DFT (PBE) gives trigonal GaVC2 (P3m1, no. 156) (-2.25% axial strain in the [0001] direction) a conduction-band effective mass of 4.29 m_0. TASK predicts that monoclinic SnGeC2 (Cm, no. 8) (under biaxial strain of +1% in the (001) plane) has a conduction-band effective mass of 0.19 m_0. mBJ predicts that tetragonal YAlGa2N4 (I-4, no. 82) (+0.8% axial strain in the [001] direction) has a conduction-band effective mass of 0.32 m_0. MS2 gives ceria (cerium dioxide) (remark: doubtful) a conduction-band effective mass of 3.49 m_0. PW91 gives rutile titanium dioxide (P42/mnm, no. 136) (at 6 GPa) (remark: doubtful) a conduction-band effective mass of 0.85 m_0. Experimentally, TiO2 (anatase, I41/amd) at ambient pressure has an electron mass of 1 m_e (smallest effective mass, slightly oxygen-deficient). DFT (PBEsol) predicts that monoclinic Al3BP4 (Cm, no. 8) has a conduction-band effective mass of 0.32 m_0. revPBE gives tetragonal AlTaO4 (aluminum tantalate) (P-4m2, no. 115) (remark: doubtful) a conduction-band effective mass of 0.83 m_0. r2SCAN meta-GGA predicts that monoclinic RbAu3S2 (C2/m, no. 12) (-2.25% axial strain in the [010] direction) (remark: doubtful) has a conduction-band effective mass of 0.41 m_0. DFT (PBE) gives monoclinic SnGe2Si3N8 (C2, no. 5) a conduction-band effective mass of 0.29 m_0. DFT (PBE) predicts that cubic KBiTi2O6 (Fm-3m, no. 225) (at 8 GPa) has a conduction-band effective mass of 0.29 m_0. optB88-vdW predicts that LiLu4GaS8 (F-43m) (remark: doubtful: the gap is so narrow that the bands may be inverted) has a conduction-band effective mass of 0.21 m_0. DFT (PBE) predicts that LaYTa2S8 (Cm) has a conduction-band effective mass of 0.44 m_0. DFT (PBEsol) predicts that trigonal Sn2Zn2S3Se (P3m1, no. 156) has a conduction-band effective mass of 0.47 m_0. DFT (PBE) gives Sc2InN3 (P-3m1) (+2% uniaxial strain along [0001], other dimensions held) a conduction-band effective mass of 0.52 m_0. DFT (PBE) gives rhombohedral Li2SbNbO6 (R-3, no. 148) a conduction-band effective mass of 0.66 m_0. WC predicts that tetragonal SrPbTi2O6 (I-42m, no. 121) (remark: doubtful) has a conduction-band effective mass of 0.61 m_0. r2SCAN meta-GGA gives monoclinic SnGe3TeSe3 (Pm, no. 6) (under biaxial strain of +2.4% in the (001) plane) a conduction-band effective mass of 0.27 m_0. DFT (PBEsol) gives Si3GeN4SeO (P1) (-1.5% biaxial strain in the (100) plane) a conduction-band effective mass of 0.64 m_0. rVV10 predicts that monoclinic Ge4STeSe2 (Pm, no. 6) (under biaxial strain of -1.5% in the (001) plane) has a conduction-band effective mass of 0.26 m_0. DFT (PBE) predicts that orthorhombic HfTi3O8 (Cmmm, no. 65) (remark: doubtful) has a conduction-band effective mass of 1.04 m_0. rev-vdW-DF2 predicts that monoclinic Hf3ZrS8 (C2/m, no. 12) (+3% axial strain in the [001] direction) (remark: doubtful) has a conduction-band effective mass of 0.56 m_0. DFT (PBEsol) gives monoclinic HfZr2SiO8 (Pm, no. 6) a conduction-band effective mass of 0.70 m_0. GLLB-SC gives orthorhombic SnSiO4 (Pmma, no. 51) a conduction-band effective mass of 0.62 m_0. DFT-LDA predicts that tetragonal ZrHfO4 (P-4m2, no. 115) (at 6 GPa) has a conduction-band effective mass of 0.80 m_0. GLLB-SC predicts that tetragonal NaAlTe2 (I4/mcm, no. 140) (under biaxial strain of -1.5% in the (001) plane) has a conduction-band effective mass of 0.32 m_0. DFT (PBE) gives trigonal Pb2MgSe2Te (P-3m1, no. 164) a conduction-band effective mass of 0.22 m_0. WC predicts that NaSc2AgO4 (C2/m) has a conduction-band effective mass of 0.46 m_0. DFT (PBE) predicts that orthorhombic Ta2O5 (tantala) (Cmmm, no. 65) (-3% axial strain in the [100] direction) (remark: doubtful) has a conduction-band effective mass of 0.58 m_0. DFT (PBE) predicts that Al3As2Sb (I-4m2) has a conduction-band effective mass of 0.11 m_0. DFT-LDA gives monoclinic ScGa3Al4N8 (Cm, no. 8) a conduction-band effective mass of 0.27 m_0. DFT (PBEsol) predicts that tetragonal SrHfS3 (strontium hafnium sulfide) (P4mm, no. 99) has a conduction-band effective mass of 0.23 m_0. LDA+U predicts that rhombohedral BiFeO3 (R3c) (at 5 GPa) has a conduction-band effective mass of 1.96 m_0.